First-principles data

Q: What does rev-vdW-DF2 give for SiH2I2 adsorbed on Si-terminated TaSi2(10-12) precovered with 7.9 Br per nm² (1.53 nm² cell) (remark: the surface itself rearranges; an adsorbed state may be short-lived; it may split as it lands; the layer has a lower arrangement that the search missed; may include a further rebuilding of the surface)?
A: The net Bader charge of the adsorbate is 0.04 e, the change in surface work function after adsorption is -0.13 eV and the highest harmonic wavenumber of the adsorbate is 2193 1/cm.

Task: estimate the r²SCAN ΔSCF on r²SCAN+rVV10 geometries result for an O atom (in AlClHO; bonded to H and Al; accepting an H bond from O) of the adsorbed product of the step O-AlMeCl* + H2O → O-AlCl(OH)* + CH4 (earlier: AlMe2Cl monomer binds at O-H and loses Me as CH4) on hydroxylated hexagonal La2O3(0001) (10.0 OH/nm²) (θ = 0.83 nm⁻²) (remark: its lab check passed, but had no case like this; one of several forms of this termination; the surface is metastable, as it has a lower form; the substrate's O line converged slowly; the product may have lower forms; a little less sure, as it converged slowly).
Answer: O 1s chemical shift referenced to the substrate's own O 1s line 3.53 eV and final-state contribution to the O 1s core-level shift relative to the substrate peak 2.38 eV

Q: What does HISS give for Sn on Ga's site next to Zn on Ga's site in InGaZnO4 (P2/m) (with its cations ordered, net spin 1 μB at charge +1 and 0 μB at charge 0) (remark: from an extrapolated curve; such values missed their lab check)?
A: The reorganization energy in charge state +1, from the optimized geometry of charge state 0 is 1.12 eV and the Huang–Rhys factor in charge state +1, starting from the geometry of charge state 0 is 36.

Task: estimate the r2SCAN meta-GGA result for a Zn atom (bonded to 4 O; 3.44 Å from the defect) at an O vacancy holding one H (charge -1; as H on metal; the missing O was bonded to 2 In, 1 Ga and 1 Zn; nearest metals Ga at 2.1 Å, In at 2.2 Å, Zn at 2.2 Å, In at 2.4 Å and Zn at 3.2 Å) in amorphous In-Ga-Zn-O (In:Ga:Zn = 1:3:2) (remark: such values missed their lab check; a learned potential made the glass; it may ionize in a larger cell; metals trap two of the electrons, and in HSE06 such forms are almost never as stable as charge +1).
Answer: ⁶⁷Zn NQCC (C_Q) 24.3 MHz and η (EFG) 0.12

Q: What does r²SCAN with half a core hole give for an O atom (neighbours Ga at 1.87 Å (which has 4 O), In at 2.19 Å (6 O), In at 2.33 Å (6 O), In at 2.46 Å (7 O)) in indium gallium oxide (amorphous, 3 In per 1 Ga) (sample 7, generated by quenching, no defect introduced, smeared by 1 eV, energy axis anchored to the peak position measured for ZnO) (remark: not checked against measurements; a learned potential made the glass)?
A: The maximum cross-section σ_max of the 1st of 3 O K-edge absorption peaks is 1.32 Mb, the X-ray absorption cross-section σ at the 2nd of 3 O K-edge peaks is 1.27 Mb and the O K-edge absorption cross section at the 3rd of 3 peaks is 0.45 Mb.

Task: estimate the rev-vdW-DF2 result for the reaction Al(iPr-amd)Cl* → AlCl* + iPr-amd* on Al/Cu-terminated θ-CuAl2(101) (iPr-amd: N,N'-diisopropylacetamidinate).
Answer: Al-N separation at the saddle point for the dissociating bond 3.33 Å, abs(ν_imag) at the TS, rigid slab 21 1/cm, q_ads(TS), net Bader charge -0.51 e and ZPE correction to the forward barrier -0.03 eV

Q: What does r²SCAN+rVV10//rev-vdW-DF2 give for the Si3H8* → SiH3SiH2SiH2* + H* step on Co/Si-terminated CoSi(100) carrying 0.6 preadsorbed 1,4-diisopropyl-1,4-diazabutadiene (iPr-dad) ligands per nm² (1.56 nm² cell, iPr-dad: 1,4-diisopropyl-1,4-diazabutadiene) (remark: not checked against measurements; an adsorbate has partly split; an adsorbed state may be short-lived; it may split as it lands; the slab's lower magnetic state isn't used)?
A: The reaction energy for separately adsorbed reactants and products is -0.62 eV.

Q: What does r2SCAN meta-GGA give for a N_O-Mg_Hf pair in orthorhombic HfO2 (Pca21, #29) (charge +3, at a 3-fold site of O, C1 symmetry, local vibrational mode: the 3rd highest of 3) (remark: its lab check passed, but had no case like this)?
A: The harmonic wavenumber is 857 1/cm and the harmonic wavenumber after ¹⁴N → ¹⁵N isotopic substitution at the defect N atom is 852 1/cm.

Task: estimate the r2SCAN meta-GGA result for an extra C atom in amorphous W4N (mean over cells, at the most stable site) (remark: a most stable site has a host atom moved to another place, and a lower one may have been missed; a learned potential made the glass).
Answer: distance from C to the nearest host atom 2.09 Å and CN(C) 6.7

Task: estimate the DFT (PBEsol) result for a 5-atom Al cluster on bare C54-TiSi2(001) (lowest form found, unreacted with the surface) (remark: the same calculation in r2SCAN+rVV10 missed its lab check; the thin slab distorts; the surface is metastable, as it has a lower form).
Answer: E/atom above the bulk metal -0.03 eV, Eb = (E_slab + n E_atom − E_cluster/slab)/n 3.84 eV and fragmentation energy, N → 3 + 2 atoms, both fragments adsorbed 0.31 eV

Q: What does optB86b-vdW give for a bilayer of H-MoSeTe (Se-Mo-Te from the bottom) on H-MoSeTe (Te-Mo-Se from the bottom) in AbA BaB stacking (stacking order: bottom → top, anions: uppercase) (remark: not checked against measurements)?
A: The VBM energy with the top-side vacuum level set to zero is -4.389 eV and the E_CBM − E_vac (top side) is -3.707 eV.

Task: estimate the PBEsol on r²SCAN geometries result for Ta-site Y in amorphous TaC (mean of the per-site values) (remark: not checked against measurements; a learned potential made the glass; some hops end in hardly any well; some hops differ from the host atom's; sites were chosen for an easy hop of the host's atom).
Answer: activation energy offset from tantalum self-diffusion by vacancy hopping (migration energy difference minus vacancy binding energy) -1.73 eV